DFT results

- YIn$_{2}$Sn$_{2}$ in Cmcm, orthorhombic: DFT (r2SCAN) nearest neighbours (Sn–Sn) 3.10 Å, nearest neighbours (In–In) 3.11 Å, nearest neighbours (Y–Sn) 3.13 Å
- Cu2Te3 in R-3m: hybrid DFT (HSE06) calculated band gap 0.00 eV
- Ba$_{2}$OS in Pnma, orthorhombic: r2SCAN+rVV10 hole mass (along a) 2.0 m_e, hole mass (along b) 4.4 m_e, hole mass (along c) 6.1 m_e
- C$_{9}$H$_{24}$Cl$_{2}$N$_{2}$O in P-1, triclinic: r2SCAN+rVV10 distance to the next valence band 0.00 eV
- Ag$_{2}$MnSbS$_{4}$ in Pmn2$_{1}$, orthorhombic: DFT (r2SCAN) plasma frequency 0.39 eV, rms Fermi velocity 1.67 ×10⁵ m/s, resistivity times mean free path 603 ×10⁻¹⁶ Ω m², lowest plasma frequency 0.21 eV, highest plasma frequency 0.60 eV, resistivity times mean free path along best axis 286 ×10⁻¹⁶ Ω m²
- ordered YMg$_{1.5}$Zn$_{1.5}$ in R3m, rhombohedral: DFT (r2SCAN) interband ε2 (3 eV) 17, interband ε2 (5 eV) 5.4
- FeAu$_{4}$ in I4/m, tetragonal: DFT (r2SCAN) calculated band gap 0.00 eV
- BaYAgO$_{3}$ in P2$_{1}$/m, monoclinic: DFT (r2SCAN) electron density of states mass 0.81 m_e, effective density of conduction states at 300 K 1.8e+19 per cm³, distance to the next conduction band 0.70 eV, hole mass 3.1 m_e, hole density of states mass 8.6 m_e, effective density of valence states at 300 K 6.3e+20 per cm³
- Co$_{2}$RuIr in I-4m2, tetragonal: DFT (r2SCAN) permittivity at 633 nm (ε1) -3.0, permittivity at 633 nm (ε2) 39
- Sr$_{4}$BiSbO in I4mm, tetragonal: r2SCAN+rVV10 hole mass (in the ab plane) 0.30 m_e, hole mass (along c) 2.3 m_e
- AgIn$_{12}$Ga$_{6}$ in R-3, rhombohedral: DFT (r2SCAN) mean Bader basin volume (Ag) 25.1 Å³, mean Bader basin volume (In) 25.9 Å³, mean Bader basin volume (Ga) 22.0 Å³
- TiAlGe in Cmcm, orthorhombic: DFT (r2SCAN) unscreened plasma energy of free electrons 4.31 eV, least unscreened plasma energy over polarisations 3.49 eV, lowest plasmon 17.71 eV, sunlight absorbed by an opaque piece 45 %, daylight through a 10 nm film 17 %, width of hyperbolic range 0.00 eV
- CsCoS2 in C2/m: r2SCAN+rVV10 electron density of states mass 3.5 m_e, effective density of conduction states at 300 K 1.6e+20 per cm³, distance to the next conduction band of its spin 0.00 eV, hole mass 2.5 m_e, hole density of states mass 4.9 m_e, effective density of valence states at 300 K 2.7e+20 per cm³
- Zr2MnFe in P4/mmm: DFT (r2SCAN) calculated band gap 0.00 eV
- SrMnCl4 in I41/amd: r2SCAN+U+rVV10 formation energy -2.17 eV per atom
- LaSF in P-6m2, hexagonal: DFT (r2SCAN) electrons per atom (filled shells, F 2p) 5.4, band centre from the valence band top (filled shells, F 2p) -5.12 eV
- Co$_{3}$TeO$_{8}$ in P1, triclinic: r2SCAN+U electron mass (at 12° from a) 4.0 m_e, electron mass (at 8° from the normal to the ac plane) 6.9 m_e, electron mass (at 14° from c) 12 m_e
- Pt$_{2}$Au$_{3}$ in R-3m, rhombohedral: DFT (r2SCAN) elastic constant (C11) 273 GPa, elastic constant (C12) 165 GPa, elastic constant (C13) 156 GPa, elastic constant (C33) 243 GPa, elastic constant (C44) 21.2 GPa, elastic constant (C14) -9.0 GPa
- Cu$_{3}$Si in Imm2, orthorhombic: DFT (r2SCAN) width of hyperbolic range 0.00 eV, mean interband ε2 from 800 to 2500 nm 22
- Rb$_{3}$NaTi$_{2}$Cl$_{9}$ in Cm, monoclinic: r2SCAN+U+rVV10 effective density of valence states at 300 K 3.7e+20 per cm³, distance to the next valence band of its spin 0.04 eV, distance to the valence top of the other spin 2.73 eV
- ordered LaGa$_{0.5}$Al$_{1.5}$ in Pmm2, orthorhombic: DFT (r2SCAN) mean interband ε2 from 800 to 2500 nm 16
- CaV$_{2}$O$_{6}$ in Pmn2$_{1}$, orthorhombic: DFT (r2SCAN) field gradient Vzz (Ca) -3.77 ×10²¹ V/m², field gradient's asymmetry (Ca) 0.41, quadrupole coupling size (Ca) 3.72 MHz, highest NQR line (Ca) 0.783 MHz, field gradient Vzz (V) 5.73 ×10²¹ V/m², field gradient's asymmetry (V) 0.04
- Y$_{5}$MgAg$_{4}$ in P4/mmm, tetragonal: DFT (r2SCAN) colour CIELAB (L*) 74, colour CIELAB (a*) 3, colour CIELAB (b*) 6, colour CIELAB (C*) 7
- K$_{2}$NpPuS$_{4}$ in P2/m, monoclinic: r2SCAN+rVV10 magnetisation 0.49 T
- MoNi9Si2 in P4/mmm: DFT (r2SCAN) absorption of a small sphere in water (400 to 700 nm) 12 μm²/μm³, absorption of a small sphere in water (700 to 1350 nm) 2.7 μm²/μm³
- Na$_{3}$Mg$_{2}$SbSe$_{6}$ in C2/m, monoclinic: DFT (r2SCAN) electron mass (at 8° from a) 0.56 m_e, electron mass (along b) 0.79 m_e, electron mass (at 8° from the normal to the ab plane) 1.9 m_e
- Sr$_{3}$Cu$_{2}$O$_{4}$Cl$_{2}$ in I4/mmm, tetragonal: DFT (r2SCAN) bulk over shear modulus 1.52, longitudinal sound speed 5.19 km/s, transverse sound speed 3.07 km/s, mean sound speed 3.40 km/s, Debye temperature 402 K, minimum lattice thermal conductivity 0.99 W/(m K)
- Y3Cu2CmO8 in P4mm: r2SCAN+U mean Bader charge (Y) 2.22 e, mean Bader charge (Cu) 1.05 e, mean Bader charge (Cm) 2.08 e, mean Bader charge (O) -1.36 e
- Y$_{2}$PdCu$_{2}$ in C2/m, monoclinic: DFT (r2SCAN) mean Bader charge (Y) 1.62 e, mean Bader charge (Pd) -1.33 e, mean Bader charge (Cu) -0.95 e
- CuInF6 in C2/m: r2SCAN+rVV10 elastic constant (C11) 190 GPa, elastic constant (C12) 8.5 GPa, elastic constant (C13) 110 GPa, elastic constant (C22) 50.5 GPa, elastic constant (C23) 10.0 GPa, elastic constant (C33) 161 GPa
- Sm$_{2}$GeB$_{2}$O$_{8}$ in Pbcn, orthorhombic: DFT (r2SCAN) formation energy -3.00 eV per atom
- OsSb$_{2}$ in Pnnm, orthorhombic: DFT (r2SCAN) mean electron effective mass 0.68 electron masses